Computed values

DFT (r2SCAN) gives trigonal La2MnAlSi2 [#164] a shear modulus of 51 GPa and a Young's modulus of 124 GPa.
r2SCAN+DMFT at 600 K with a fixed double counting gives tetragonal Pd3Te [#82] a magnetic ions' share of the states at the poorer edge of the gap by DMFT, taken as 0 if there is no gap or a wide band sets it of 0.00 %.
DFT (r2SCAN) gives cubic CoNiPd2 [#225] a largest atomic moment of 2.25 μB, a magnetisation of 0.79 T, a size of the spin polarisation at Fermi level of 76 % and a lead of parallel spins over the best other order of 66 meV per magnetic atom.
DFT (r2SCAN) gives orthorhombic K3Al2Bi3 [#63] (no spin) a density of 4.77 g/cm³, a cohesive energy of 2.43 eV/atom and a states at Fermi level of 0.017 per eV per atom.
DFT (r2SCAN) predicts that orthorhombic Al6Ge [#38] has a volume of 17.2 Å³ per atom.
DFT (r2SCAN) gives trigonal CoNi2 [#164] a shear modulus of 104 GPa and a Young's modulus of 270 GPa.
DFT (r2SCAN) gives orthorhombic ScSi3N5 [#61] an energy of formation of -1.43 eV per atom.
hybrid DFT (HSE06) gives orthorhombic TiB4O8 [#62] a volume of 8.2 Å³ per atom.
DFT (r2SCAN) predicts that Ti2Se [Pnma] has an energy of formation of -0.92 eV per atom.
r2SCAN+DMFT at 600 K, paramagnetic gives monoclinic Ba5Nb5O14 [#10] a mass enhancement by DMFT of 1.26, an electronic heat capacity coefficient γ by DMFT, per formula unit of 24.7 mJ/(mol K²), a largest instantaneous local moment along one axis by DMFT of 1.58 μB, a paramagnet's largest lasting local moment along one axis by DMFT of 0.26 μB and a paramagnet's gap by DMFT of 0.0 eV.
r2SCAN+rVV10 predicts that CuPtSe2 [C2/m] has an energy of formation of -0.17 eV per atom.
hybrid DFT (HSE06) predicts that monoclinic Zn3Fe2SiS8 [#4] has a theoretical band gap of 2.16 eV.
DFT (r2SCAN) predicts that hexagonal AlMo2N5 [#194] has a volume of 11.9 Å³ per atom.
PET-MAD, harmonic, on a structure that the potential relaxed and DFT didn't gives orthorhombic NbCu4 [#51] a lowest optical phonon at Γ (negative if imaginary) by a learned potential of 8 cm⁻¹, a highest phonon at Γ without the LO shift by a learned potential of 276 cm⁻¹, a lowest phonon among the waves that double the cell (negative if imaginary) by a learned potential of 3 cm⁻¹, a most imaginary phonon (negative, or 0 if there is none) by a learned potential of 0 cm⁻¹, a top of the phonon spectrum by a learned potential of 292 cm⁻¹ and a mean phonon frequency by a learned potential of 172 cm⁻¹.
G0W0 from HSE06 with spin-orbit coupling gives kravtsovite (PdAg2S) an inversion energy by G0W0 (negative if inverted) of -0.48 eV, a margin of the class by G0W0 of 0.48 eV and a lasting inversion energy by G0W0 of -0.48 eV.
DFT (r2SCAN) predicts that triclinic Ca2PtGeP4 [#1] has a volume of 21.1 Å³ per atom.
r2SCAN+rVV10 predicts that the tetragonal InSn2Sb(211) surface [#122] has a surface energy of 0.64 J/m².
HSE06 fit to orders, Monte Carlo gives CaCrSb [Pnma] (remark: classical, and 290 K with the quantum factor) a Néel temperature by the fit to orders in HSE06 of 207 K.
DFT (r2SCAN) gives cubic K4NbB3N6 [#229] an energy of formation of -0.53 eV per atom.
DFT (r2SCAN) gives the orthorhombic V2P(031) surface [#38] a surface energy of 2.15 J/m².
r2SCAN+U gives RbTlFeCrVO5(PO4) [C2/m] a volume of 14.8 Å³ per atom.
DFT (r2SCAN) predicts that cubic Lu2ZnO4 [#227] has a theoretical band gap of 2.84 eV.
r2SCAN+U gives tetragonal NiAs2O6 [#136] a shear modulus of 113 GPa and a Young's modulus of 289 GPa.
DFT (r2SCAN) gives the (11-23) surface of LiGe [R-3m] a surface energy of 0.42 J/m².